Simulation summary

Formula & Symmetry & Functional & Result \\
\hline
Zr3SBr7 & P3m1, No. 156 & r2SCAN+rVV10 & in-plane (ab) hole effective mass 10 mₑ; mh* along c 14 mₑ \\
CdZnTeSe & I2_12_12_1, No. 24 & r2SCAN+rVV10 & G-modulus 19.4 GPa; tensile modulus 51.9 GPa; Poisson's ratio ν 0.34; crystal density 5.68 g/cm³; bulk modulus 53.0 GPa; universal elastic anisotropy (AU) 0.87 \\
KIn(SeO4)2 & R-3, No. 148 & r²SCAN & potassium electric field gradient (Vzz) 1.86 ×10²¹ V/m²; η of the EFG at K 0.00; absolute value of the nuclear quadrupole coupling constant of potassium 2.71 MHz; highest zero-field quadrupole resonance frequency of the K nuclei 1.36 MHz; indium electric field gradient (Vzz) -2.08 ×10²¹ V/m²; η of the EFG at In 0.00 \\
Sr2NiBr6 & P2_1/c, No. 14 & HSE06 & maximum magnitude of the atomic-sphere moment μ(Ni) 1.65 μ_B \\
ordered Sr3Sb1.5P0.5 & P2_1/c, No. 14 & r2SCAN+rVV10 & C44 15.4 GPa; C55 9.0 GPa; C66 18.2 GPa; C15 -0.7 GPa; C25 -3.1 GPa; C35 2.1 GPa \\
Ti2TaZn6 & P6/mmm & r²SCAN & density of states at the Fermi energy 0.55 per eV per atom \\
Mn3O(SeO3)3 & C2/m, No. 12 & r2SCAN+U & mean Bader charge on manganese atoms 1.78 e; mean Bader charge on selenium atoms 2.10 e; mean Bader charge on oxygen atoms -1.16 e \\
Ta6FeGa2 & P-62m & r²SCAN & ε″ (interband, 0.5 eV) 58; ε″ (interband, 0.75 eV) 45; ε″ (interband, 1 eV) 37; ε″ (interband, 1.25 eV) 31; ε″ (interband, 1.5 eV) 28; ε″ (interband, 2 eV) 24 \\